Q: What does ωB97M-V//ωB97X-D3(BJ) give for the gas-phase protolysis Ir(MeCp)(chd) + N2H4 → Ir(NH2NH)(chd) + MeCpH (MeCpH: 1-methylcyclopentadiene, chd: 1,3-cyclohexadiene) (remark: this method missed its lab check on activation energies; the saddle lies below the separated products)?
A: The enthalpy barrier at 298 K with respect to the free reactants on the singlet potential energy surface is 153.2 kJ/mol.

Q: What does ωB97M-V//ωB97X-D3(BJ) give for the homogeneous gas reaction in which AlH(CH3)2 and SiH2Cl2 swap ligands to yield AlH2(CH3) and SiHCl2CH3 (remark: not checked against measurements)?
A: The enthalpy barrier at 298 K with respect to the free reactants on the singlet potential energy surface is 66.6 kJ/mol.